[rev-vdW-DF2] (101)-oriented alpha-cristobalite SiO2 with 4.9 Q3 Si-OH surface sites per nm², band of the umbrella of CH3 bonded to C (mixed with the C-C stretch of CH2 bonded to C and Ru; 4 modes per cell) at the reacting site after the step O-H* + Ru(EtCp)(dmpd) → O-Ru(dmpd)* + EtCpH (dmpd = 2,4-dimethylpentadienyl), 1.6 nm² cell (remark: such values missed their lab check in r2SCAN+rVV10; the product may have lower forms): intensity-weighted band centre (harmonic) = 1359 cm⁻¹